Computed values

| compound | space group | system | functional | remark | result | experiment |
|---|---|---|---|---|---|---|
| monoclinic ordered Ge0.0625Si0.9375 | Cm | phosphorus atom occupying a silicon lattice site (PSi) (site 3 of 15), 1 in 45 | PBEsol | - | theoretical highest occupied to lowest unoccupied eigenvalue gap 0.000 eV | - |
| orthorhombic GeO2 | C2221 | (110) face, 4.4 Å film | PBEsol | - | E_vac − E_VBM 8.3 eV | - |
| Hf3Ti3C2N4 | Cm | - | r2SCAN | - | density of states within about 0.4 eV of the Fermi energy 0.295 states/eV per atom | - |
| cubic MgO | Pm-3n | - | HSE06@PBE | - | theoretical bandgap 4.4 eV | MgO (rock-salt, Fm-3m): band gap 7.8 eV (approximate) |
| orthorhombic PtNiAlAs | Pmn21 | (100) face, 7.4 Å film | LDA | - | work function φ 5.0 eV | - |
| Th4Al7Zn | C2221 | middle pair | PBEsol | - | density of states within about 0.4 eV of the Fermi energy 0.852 states/eV per atom; pair interaction energy (negative = attractive) -0.003 eV | - |
| t-HfO2 | - | (100) face, 7.1 Å film | HSE06@PBE | - | E_vac − E_VBM 7.0 eV | - |
| monoclinic ordered In0.25Al0.5Ga0.25As0.75Sb0.25 | Cm | (010) face, 8.3 Å film | LDA | - | electron affinity 4.1 eV | - |
| B2 Cu1 Ir2 Pd1 | No. 9 | neutral Cu on the B site (next to 1 Cu, 4 Ir and 2 Pd), 24-atom cell | PBE | - | density of states within about 0.4 eV of the Fermi energy 0.420 states/eV per atom | - |
| Sc2Ni2In | P4/mbm | (100) surface, 10.6 Å film | PBE | doubtful: it includes the strain energy of another functional's geometry | γ_surf 1.4 J/m² | - |
| hexagonal NiSe | - | iron atom occupying a nickel lattice site (FeNi), 1 in 16 | PW91 | doubtful | density of states within about 0.4 eV of the Fermi energy 0.737 states/eV per atom | - |
| L10 NiCu | - | - | PBEsol | - | mean carrier speed at the Fermi energy 2.954 10⁵ m/s | - |
| Ti2AgCu | P4mm | (110) surface, 6.7 Å film | r²SCAN+SOC | - | theoretical bandgap 0.0 eV | - |
| rhombohedral Li4AgCuSb2 | R3m | (11-20) face, 4.6 Å film | r²SCAN+D4 | - | E_vac − E_VBM 3.2 eV | - |
| trigonal ordered InSe0.5S0.5 | P-3m1 | - | PBEsol+D3 | - | direction-averaged hole mass m_h (harmonic mean) 0.160 mₑ | - |
| monoclinic ordered Si1.5Ge0.5C | P21 | phosphorus atom occupying a carbon lattice site (PC) (site 1 of 2), 1 in 8 | PBEsol0 | - | theoretical widest band gap in the vicinity of the Fermi level 0.636 eV; theoretical highest occupied to lowest unoccupied eigenvalue gap 0.000 eV | - |